Calculated properties

Formula  Symmetry  System  Functional  Lowest optical-branch frequency at the BZ center (negative for an imaginary mode) [cm⁻¹]
MoSiC$_2$  P3m1  +3% biaxial strain parallel to (10$\bar{1}$0)  DFT-PBEsol  155.2